First-principles data

BaMg2AgZn (I4mm), (1 0 0) facet, slab thickness = 9.1 Å by r²SCAN+SOC => N(E) within ~0.2 eV of EF 0.582 states/eV per atom
TiPt3Si6 (P3m1), neutral Pt interstitial, 30-atom cell, from the pure elements by DFT-LDA (remark: doubtful: it includes the strain energy of another functional's geometry) => energy of formation -0.7 eV
Ti4AuZnC2 (P-6m2), N_C center, substitution level 1/8 by BEEF-vdW (remark: doubtful: it includes the strain energy of another functional's geometry) => substitution energy -1.8 eV
HfPd8Al2 (Immm), neutral V_Al center, pure-element reservoirs, 33-atom supercell by GGA-PBEsol => energy of formation 3.6 eV